Calculations on monoclinic SrTa2V2O11 in #8 with HSE06 yield a heat of formation of -2.87 eV per atom.
Calculations on monoclinic CuGe2P3 in #9 with optB88-vdW (remark: doubtful: it includes the strain energy of another functional's geometry) yield a heat of formation of -0.09 eV per atom.
With rVV10, we obtain for triclinic C6H2B2Cl2S4 in #2 a heat of formation of -0.32 eV per atom.
Calculations on orthorhombic LiPAsN in #24 with HSE06 (remark: doubtful: it includes the strain energy of another functional's geometry) yield a heat of formation of -0.35 eV per atom.
With LDA, we obtain for tetragonal TaTiCo6 in #107 (remark: doubtful: it includes the strain energy of another functional's geometry) a heat of formation of -0.24 eV per atom.
Calculations on rhombohedral Pb3SnZnTe5 in #160 with MACE-MPA-0 (machine-learned potential) yield a heat of formation of -0.34 eV per atom.
Calculations on monoclinic Zr3Pd2Si4 in #12 with PBEsol yield a heat of formation of -0.92 eV per atom.
Calculations on hexagonal selenium disulphide in #194 with r2SCAN+D3(BJ) yield a heat of formation of 0.56 eV per atom.
With r2SCAN, we obtain for Li4Au3Sb in I4/mmm a heat of formation of -0.55 eV per atom.
With PET-OMat-S (machine-learned potential), we obtain for tetragonal CoPt4Ni3 in #139 a heat of formation of -0.10 eV per atom.
With LDA, we obtain for trigonal Sr3PbSn2O9 in #164 (remark: doubtful: it includes the strain energy of another functional's geometry) a heat of formation of -2.34 eV per atom.
With MACE-MPA-0 (machine-learned potential), we obtain for cubic V6GaRh in #200 a heat of formation of -0.26 eV per atom.
With HSE06, we obtain for rhombohedral Pb4SO7 in #146 (remark: doubtful: it includes the strain energy of another functional's geometry) a heat of formation of -0.52 eV per atom. In the lab, Pb4SO7 (phase not stated) shows a formation enthalpy of -403 kcal/mol, or -1.46 eV/atom (298 K).
With SOGGA, we obtain for Au2Cu3 in R-3m a heat of formation of 0.04 eV per atom.
With HSE06, we obtain for cubic ScAu4Sn in #216 (remark: doubtful: it includes the strain energy of another functional's geometry) a heat of formation of -0.26 eV per atom.
With r2SCAN, we obtain for tetragonal NbOF2 in #123 a heat of formation of -3.02 eV per atom.